DFT results

In the lab, HAlO2 (boehmite, Cmcm) shows a mean surface energy of 0.5 J/m² (surface enthalpy). We ran r²SCAN on a (001)-oriented pyrite-type HAlO$_2$ surface (11.9 Å film) (remark: doubtful: it includes the strain energy of another functional's geometry) and found that its surface energy is 0.9 J/m².

When a (100)-oriented orthorhombic WTaN$_2$ surface in Imm2, orthorhombic (8.8 Å film) is calculated with PBE, the surface energy is 2.2 J/m².

We ran PBE on the (100) surface of GdRuPdSi2 in I-4m2 (6.1 Å film) and found that its surface energy is 1.8 J/m².

When a (001)-oriented orthorhombic Mo$_2$W surface in Fmmm, orthorhombic (6.7 Å film) is calculated with LDA, the surface energy is 3.5 J/m².

We ran PET-OMat-S (machine-learned potential) on the (001) surface of KNaTe in Pnma (9.4 Å film) and found that its surface energy is 0.3 J/m².

Measurements on SiO2 (amorphous) find a mean surface energy of 0.27 J/m² (surface enthalpy). When a (001)-oriented alpha-cristobalite silica surface in P4$_1$2$_1$2, tetragonal (8.9 Å film) is calculated with PBE, the surface energy is 1.9 J/m².

We ran PBEsol on a (10$\bar{1}$0)-oriented NiAs-type vanadium phosphide surface (8.0 Å film) and found that its surface energy is 1.9 J/m².

We ran PET-OMAD-S (machine-learned potential) on the (110) surface of RuIrSi2 in P4/mmm (19.0 Å film) and found that its surface energy is 1.0 J/m².